Compound & Case & Theory & Fundamental gap from single-shot GW on top of r²SCAN [eV] & Smallest direct QP gap between same-spin bands from single-shot GW on r2SCAN [eV] & Spin splitting of the conduction band edge (r2SCAN+G0W0) [eV] & Spin splitting ΔE_VBM (G₀W₀/r²SCAN) [eV] \\
\hline
cubic CsFeO2 & start: r²SCAN & G₀W₀@r2SCAN & 4.29 & 4.32 & 0.00 & 0.00 \\
tetragonal spinel CoMn2O4 & start: r²SCAN & G₀W₀@r2SCAN & 1.78 & 1.79 & 0.00 & 0.00 \\